- EuAg5(10-11) slab (P6/mmm), EuAg2-terminated, with Ag beneath: DFT (r2SCAN) work function 3.13 eV
- ZrPtSn(110) slab (F-43m), ZrPtSn-terminated, with ZrPtSn beneath: DFT (r2SCAN) work function 4.17 eV
- Sc4C3(110) slab (I-43d), terminated by a half layer of C, with C and Sc beneath: DFT (r2SCAN) work function 3.71 eV
- MgNiIr(011) slab (Imma), Mg-terminated, with Ir beneath: DFT (r2SCAN) work function 4.17 eV
- LaPd4Pt2 (I4/mmm), (101) surface, ending in half a plane of La over Pt: DFT (r2SCAN) work function 3.72 eV
- TiPt8(110) slab (I4/mmm), terminated by 3 Pt, with TiPt2 beneath: DFT (r2SCAN) work function 5.39 eV
- Nb4RhIr3(112) slab (Pmmm), Nb4RhIr3-terminated, with Nb4RhIr3 beneath: DFT (r2SCAN) work function 4.25 eV
- Cu2O (P21/m), (100) surface, ending in half a plane of Cu over O: DFT (r2SCAN) work function 5.30 eV [expt.: Cu2O (Pn-3m): work function 5.15 eV (photoemission)]
- Cu3AsSeS3(001) slab (Cm), terminated by a half layer of Cu, with SeS beneath: DFT (r2SCAN) work function 4.73 eV
- Mo5B2P(101) slab (I4/mcm), terminated by a half layer of Mo, with P beneath: DFT (r2SCAN) work function 4.20 eV
- Ba2Sr3InAl5(10-11) slab (P-6m2), BaAl-terminated, with 2 Sr beneath: DFT (r2SCAN) work function 2.33 eV
- ZrCu2Zn (Fm-3m), (111) surface, ending in Zr over Cu: DFT (r2SCAN) work function 2.82 eV